Computed values

Mg-doped Σ9 (221)[1-10] symmetric tilt grain boundary of fcc Cu, one solute atom per 0.77 nm²; DFT-r2SCAN (remark: not checked against measurements); free-surface segregation energy from a substitutional site in bulk Cu (negative if bound) (solute at its most stable site on either fracture surface) -0.76 eV